crystal; space group; system; functional; result
ordered Zr0.5Ti0.5Si2; C2/m, no. 12; (100)-plane biaxial strain: -0.8%; PBEsol; "longest Si bond length in the first coordination shell 2.872 Å; relative change in the (100) interplanar spacing 0.647 %"
Si3C2; Imm2; at 15 GPa; PBE; "longest Si bond length in the first coordination shell 2.781 Å; relative change in volume ΔV/V0 -10.38 %"
Co3Ni2Si10; C2/m, no. 12; -2% axial strain in the [001] direction; PBEsol; "longest Si bond length in the first coordination shell 2.693 Å; average Poisson strain 0.494 %"
Pt2PdNiSi4; Pm, no. 6; (100)-plane biaxial strain: -1.2%; PBE; "longest Si bond length in the first coordination shell 2.874 Å; relative change in the (100) interplanar spacing 1.175 %"
ordered Si0.5Ge2.5N4; Pm, no. 6; (001)-plane biaxial strain: -3%; r²SCAN; "longest Si bond length in the first coordination shell 1.744 Å; relative change in the (001) interplanar spacing 2.343 %"
RuNi3Si4; Pm, no. 6; (001)-plane biaxial strain: +0.5%; PBE; "longest Si bond length in the first coordination shell 2.648 Å; relative change in the (001) interplanar spacing -0.415 %"
ordered Tl3Si0.5Ge0.5F7; Cmmm, no. 65; external pressure of 3 GPa; r²SCAN; "longest Si bond length in the first coordination shell 1.694 Å; relative change in volume ΔV/V0 -6.425 %"
W2MoSi6; C222; -; PBEsol; longest Si bond length in the first coordination shell 2.674 Å
ZrSi2O6; C222, no. 21; -; PBE; longest Si bond length in the first coordination shell 1.633 Å
ZrPtSi; Pnma, no. 62; (001)-plane biaxial strain: +1.5%; PBEsol; "longest Si bond length in the first coordination shell 2.854 Å; relative change in the (001) interplanar spacing -1.010 %"
Rb4Si2GeCS2; Cm, no. 8; +1.6% axial strain in the [100] direction; PBE; "longest Si bond length in the first coordination shell 1.816 Å; average Poisson strain -0.289 %"
NbTi3Si4; Pmmm, no. 47; (001)-plane biaxial strain: -1.2%; PBEsol; "longest Si bond length in the first coordination shell 2.890 Å; relative change in the (001) interplanar spacing 1.190 %"
TaGeSi; Fdd2, no. 43; -; r²SCAN; longest Si bond length in the first coordination shell 3.313 Å
Ni2GeSi; P21; -2.4% biaxial strain in the (001) plane; PBEsol; "longest Si bond length in the first coordination shell 2.982 Å; relative change in the (001) interplanar spacing 4.147 %"
FeB-type TiSi; Pnma; -; PBEsol; longest Si bond length in the first coordination shell 2.741 Å
SnGe7Si4; Cm; -2.25% biaxial strain in the (010) plane; PBE; "longest Si bond length in the first coordination shell 2.535 Å; relative change in the (010) interplanar spacing 1.150 %"
SnZnSi2O6; C2/c; +0.75% biaxial strain in the (100) plane; r²SCAN; "longest Si bond length in the first coordination shell 1.643 Å; relative change in the (100) interplanar spacing -0.463 %"
HfTi2TaSi4; Pmmm, no. 47; external pressure of 12 GPa; r²SCAN; "longest Si bond length in the first coordination shell 2.910 Å; relative change in volume ΔV/V0 -7.481 %"
PdNi3Sn2Si2; Pm; -0.5% biaxial strain in the (001) plane; PBEsol; "longest Si bond length in the first coordination shell 2.481 Å; relative change in the (001) interplanar spacing 0.695 %"
ordered Sn0.25Ge0.125Si0.625; Cm, no. 8; -1% axial strain in the [100] direction; PBEsol; "longest Si bond length in the first coordination shell 2.562 Å; average Poisson strain 0.291 %"
SiC3; Imm2, no. 44; +3% axial strain in the [100] direction; PBEsol; "longest Si bond length in the first coordination shell 1.920 Å; average Poisson strain -0.262 %"
Sn3SiO8; P2/m; at 20 GPa; r²SCAN; "longest Si bond length in the first coordination shell 1.880 Å; relative change in volume ΔV/V0 -7.436 %"
SnSi2O6; C2, no. 5; external pressure of 3 GPa; PBE; "longest Si bond length in the first coordination shell 1.643 Å; relative change in volume ΔV/V0 -8.425 %"
TaTi3Si4; Pmmm; +1.5% uniaxial strain along [100]; PBEsol; "longest Si bond length in the first coordination shell 2.878 Å; average Poisson strain -0.515 %"